Calculated properties

Sc4AsS4 (C2/m) was studied in PET-OMAD-S (machine-learned potential), where its bulk modulus B_0 equals 68 GPa.

Within rev-vdW-DF2, Ba4Se3 (R-3m) is found to have a bulk modulus B_0 of 26 GPa.

BaBiPO6 (P312, no. 149) was studied in SevenNet-0 (machine-learned potential), where its bulk modulus B_0 equals 86 GPa.

Within EAM (force field), Ti2Cu7 (C2/m, no. 12) is found to have a bulk modulus B_0 of 108 GPa.

SrTeWO6 (P3, no. 143) was studied in r2SCAN, where its bulk modulus B_0 equals 55 GPa.

Sn4PbCdSe6 (C2/m) was studied in MACE-MPA-0 (machine-learned potential), where its bulk modulus B_0 equals 45 GPa.

H4MnNBr3 (P6_3, no. 173) was studied in PET-OMat-S (machine-learned potential) (remark: not the ground state), where its bulk modulus B_0 equals 10 GPa.

Within MACE-MPA-0 (machine-learned potential), Ni3CuAl4 (P2/m, no. 10) is found to have a bulk modulus B_0 of 147 GPa.